compound, system, method, remark, result
amorphous W76Zr24, -, r²SCAN, a learned potential made the glass; some cells are partly ordered; this method failed its lab check, κ_total(600 K) 10.8 W/mK
amorphous Ta51Al26Ge23 oxide, -, r²SCAN, a learned potential made the glass, zero-frequency dielectric constant 11.919
a-Al50N50, "cobalt interstitial, mean across sites", HSE, this method missed its lab check in oxides; a learned potential made the glass, "vertical transition level (+3 → +2) relative to the valence band maximum 0.63 eV; vertical transition level (+3 → +2), depth below the conduction band minimum 2.86 eV; vertical transition level (+2 → +1) relative to the valence band maximum 2.09 eV; vertical transition level (+2 → +1), depth below the conduction band minimum 1.43 eV; vertical transition level (+1 → +2) relative to the valence band maximum 0.32 eV; vertical transition level (+1 → +2), depth below the conduction band minimum 3.20 eV"
a-Ge24As30Se20S26, -, r2SCAN+rVV10, a learned potential made the glass, isochoric specific heat capacity from harmonic phonons at 500 K 0.378 J/g·K; isochoric specific heat capacity from harmonic phonons at 600 K 0.381 J/g·K